DFT results

GGA-PBEsol gives MnNi3Ga2 in P-3m1 (+0.75% biaxial strain in the (0001) plane) a net magnetic moment of 0.65 μB per atom.

LDA predicts that CoGaGe in P4/nmm has a net magnetic moment of 0.06 μB per atom.